PBEsol run on Ca3In2As4 in Pnnm, no. 58, +3% biaxial strain parallel to (010) (remark: doubtful) finished: energy relative to the unstrained cell = 13.11 meV/atom
Stillinger-Weber (force field) run on ordered HgTe0.25Se0.75 in P-43m, no. 215, +3% biaxial strain parallel to (001) finished: energy relative to the unstrained cell = 9.061 meV/atom, mean in-plane stress, positive in tension = 1.607 GPa
LDA run on orthorhombic GeS, +2% biaxial strain parallel to (100) finished: energy relative to the unstrained cell = 5.430 meV/atom, mean in-plane stress, positive in tension = 2.169 GPa
PBEsol run on Na3BrI2 in P-3m1, no. 164, +3% biaxial strain parallel to (0001) finished: energy relative to the unstrained cell = 4.653 meV/atom, mean in-plane stress, positive in tension = 0.792 GPa